Computed values

## Sc4Co2Rh (R-3m)
r2SCAN meta-GGA results
log moment slope with log volume: 4.15
hydrostatic bulk modulus: 85.1 GPa

## LaPt2Sn2 (P21/m, #11)
r2SCAN meta-GGA results
unscreened plasma energy of free electrons: 4.20 eV
least unscreened plasma energy over polarisations: 2.88 eV
lowest plasmon: 12.40 eV
plasmonic quality −ε1/ε2 at 633 nm: 0.21
sunlight absorbed by an opaque piece: 42 %
daylight through a 10 nm film: 34 %

## CeNi4Al (Cmmm, #65)
r2SCAN meta-GGA results
states at the Fermi level per eV per atom of its element (Ce 5d): 0.71
states at the Fermi level per eV per atom of its element (Ce 4f): 2.30
states at the Fermi level per eV per atom of its element (Ni 3d): 0.49
states at the Fermi level per eV per atom of its element (Al 3p): 0.36

## FeSb3(PO4)4 (Pm, #6)
r2SCAN+U results
electron density of states mass: 23 m_e
effective density of conduction states at 300 K: 2.8e+21 per cm³
distance to the next conduction band of its spin: 0.03 eV
hole mass: 1.5 m_e
hole density of states mass: 3.2 m_e
effective density of valence states at 300 K: 1.5e+20 per cm³

## Ti2O(PO4)2·2H2O (P-1, #2)
HSE06 hybrid DFT results
theoretical least direct gap: 4.51 eV
theoretical band gap with spin-orbit coupling: 4.51 eV

## Ba3Pt4Zn4 (I-43m)
r2SCAN meta-GGA results
volume: 22.9 Å³ per atom

## NH4InI3 (Pmm2, #25)
r2SCAN+rVV10 results
daylight through a 10 nm film: 88 %
width of hyperbolic range: 0.27 eV
mean interband ε2 from 800 to 2500 nm: 0.00

## FePd2Pt5 (I4/mmm, #139)
r2SCAN meta-GGA results
states at the Fermi level per eV per atom of its element (Fe 3d): 0.30
states at the Fermi level per eV per atom of its element (Pd 4d): 0.78
states at the Fermi level per eV per atom of its element (Pt 5d): 0.77

## Ni2Ge (Pnma)
r2SCAN meta-GGA results
field gradient Vzz (Ge): 7.58 ×10²¹ V/m²
field gradient's asymmetry (Ge): 0.24
quadrupole coupling size (Ge): 35.9 MHz
highest NQR line (Ge): 5.96 MHz

## La3Si4 (Immm, #71)
r2SCAN meta-GGA results
shear modulus: 48.9 GPa
Young's modulus: 121 GPa
Poisson ratio: 0.24
density: 5.23 g/cm³
hydrostatic bulk modulus: 77.6 GPa
universal anisotropy index: 0.51

## Fe3O4 (ferroferric oxide) (Imma, #74)
r2SCAN+U results
mean Bader charge (Fe): 1.74 e
mean Bader charge (O): -1.30 e

## LaPt3Ga6 (P21/m, #11)
r2SCAN meta-GGA results
resistivity times mean free path along worst axis: 47.3 ×10⁻¹⁶ Ω m²

## Zr4GeAs (P4/mcc, #124)
r2SCAN meta-GGA results
nearest neighbours (As–As): 2.74 Å
nearest neighbours (Ge–Ge): 2.74 Å
nearest neighbours (Zr–As): 2.84 Å

## Pt2AuBi4 (Fd-3m, #227)
r2SCAN+rVV10 results
formation energy: -0.13 eV per atom

## Pd5Pt4Ag (P4/mmm, #123)
r2SCAN meta-GGA results
states at the Fermi level: 1.33 per eV per atom

## CsAsS2 (C2/c, #15)
r2SCAN + SOC results
valence spin splitting: 0.00 meV
valence spin splitting coefficient α: 0.00 eV Å
conduction spin splitting: 0.00 meV
conduction spin splitting coefficient α: 0.00 eV Å

## ZnO (zinc(II) oxide) (P42/mnm, #136)
r2SCAN meta-GGA results
bulk over shear modulus: 4.01
longitudinal sound speed: 5.79 km/s
transverse sound speed: 2.50 km/s
mean sound speed: 2.83 km/s
Debye temperature: 364 K
minimum lattice thermal conductivity: 1.1 W/(m K)
measured: ZnO (P63mc): Debye temperature 416 K; ZnO (hexagonal, point group 6mm, P63mc): longitudinal speed of sound 6400 m/s (single crystal, extensional mode); ZnO (wurtzite, P63mc): transverse speed of sound 2.857 km/s (single crystal, 298 K, Hill average from single-crystal constants, ultrasonic pulse)

## PtCd2Ga (P63/mmc, #194)
r2SCAN meta-GGA results
absorption of a small sphere in water (400 to 700 nm): 13 μm²/μm³
absorption of a small sphere in water (700 to 1350 nm): 4.5 μm²/μm³

## ZrO(SO4) (Pnma)
r2SCAN shifted to the HSE06 gap results
refractive index at long wavelengths: 1.66
electronic permittivity: 2.76
refractive index at 589 nm: 1.68
birefringence at long wavelengths: 0.075
birefringence at 589 nm: 0.083
Abbe number: 40

## InPS4 (P21/c, #14)
r2SCAN+rVV10 results
electron mass within layers: 0.69 m_e
electron density of states mass: 0.75 m_e
effective density of conduction states at 300 K: 1.6e+19 per cm³
distance to the next conduction band: 0.56 eV
hole mass: 2.1 m_e
hole mass within layers: 1.5 m_e

## NiPdPt2 (P4/mmm)
r2SCAN meta-GGA results
magnetic moment: 0.43 μB per atom

## TaFeSi (P-62m, #189)
r2SCAN meta-GGA results
plasma frequency: 1.88 eV
rms Fermi velocity: 2.08 ×10⁵ m/s
resistivity times mean free path: 30.7 ×10⁻¹⁶ Ω m²
lowest plasma frequency: 1.41 eV
highest plasma frequency: 2.59 eV
resistivity times mean free path along best axis: 17.0 ×10⁻¹⁶ Ω m²

## SrPd2Sn2 (P21/m), 119Sn Mössbauer spectrum
r2SCAN meta-GGA results
mean isomer shift against CaSnO3 or SnO2: 1.86 mm/s

## AgCu5Cl12 (P-1, #2)
r2SCAN+rVV10 results
hole mass within layers: 1.2 m_e
hole density of states mass: 1.9 m_e
effective density of valence states at 300 K: 6.4e+19 per cm³
distance to the next valence band of its spin: 0.11 eV
distance to the valence top of the other spin: 0.12 eV